La3FeSb [P4mm, tetragonal] / r2SCAN-L / density of states within about 0.2 eV of the Fermi level: 0.825 states/eV per atom
HfAu2Al [Fm-3m, cubic] / SCAN / density of states within about 0.2 eV of the Fermi level: 0.268 states/eV per atom / mean Fermi velocity: 8.922 10⁵ m/s
Cd2AgZn [P4mm, tetragonal], using the Au2AgZn cell parameters / LDA / density of states within about 0.2 eV of the Fermi level: 0.194 states/eV per atom
Ti2Nb5 [R-3m, rhombohedral] / r2SCAN / density of states within about 0.2 eV of the Fermi level: 1.405 states/eV per atom
L21 TiCu2Al / PBEsol / density of states within about 0.2 eV of the Fermi level: 0.417 states/eV per atom / mean Fermi velocity: 5.055 10⁵ m/s
Ag2HgPbTe4 [I-42m] / optB88-vdW / density of states within about 0.2 eV of the Fermi level: 0.293 states/eV per atom
TaWAl2 [Pm, monoclinic] / PBEsol / density of states within about 0.2 eV of the Fermi level: 0.395 states/eV per atom / mean Fermi velocity: 5.294 10⁵ m/s / shear modulus (Hill average): 81.89 GPa / Young's modulus (Hill average): 213.7 GPa / Drude plasma energy (mean over directions): 4.632 eV / resistivity times mean free path, ρλ (mean over directions): 13.79 10⁻¹⁶ Ω m²
SrAl2SiSn [P3m1] / r2SCAN / density of states within about 0.2 eV of the Fermi level: 0.160 states/eV per atom / Drude plasma energy (mean over directions): 2.053 eV / Drude plasma energy (in the basal plane): 2.383 eV / Drude plasma energy (along c): 1.137 eV / resistivity times mean free path, ρλ (mean over directions): 62.17 10⁻¹⁶ Ω m² / resistivity times mean free path, ρλ (in the basal plane): 48.30 10⁻¹⁶ Ω m²